Calculations on WTa₄C₅ (C2/m, monoclinic) with PET-OMAD-S (machine-learned potential) yield a formation energy from the elements of -0.51 eV/atom. Calculations on In₆P₅As (Pm, monoclinic) with PET-OMAD-S (machine-learned potential) yield a formation energy from the elements of -0.20 eV/atom. Calculations on MnMgK₂F₆ (C2/m, monoclinic) with PBE yield a formation energy from the elements of -2.86 eV/atom. With PBEsol, we obtain for PbLiSc₄ (P-6m2, hexagonal) a formation energy from the elements of -0.09 eV/atom. With PBEsol+SOC, we obtain for YLuAsBi (R3m, rhombohedral) (remark: doubtful: it includes the strain energy of another functional's geometry) a formation energy from the elements of -1.15 eV/atom. Calculations on Hg₂SSe (R-3m, rhombohedral) with rev-vdW-DF2 (remark: doubtful: it includes the strain energy of another functional's geometry) yield a formation energy from the elements of -0.07 eV/atom. With r2SCAN, we obtain for half-Heusler FeTaSb (F-43m, cubic) a formation energy from the elements of -0.19 eV/atom. With SevenNet-l3i5 (machine-learned potential), we obtain for ZnCdMgO₃ (P1, triclinic) (P1 order with 53% unlike pairs) a formation energy from the elements of -1.66 eV/atom.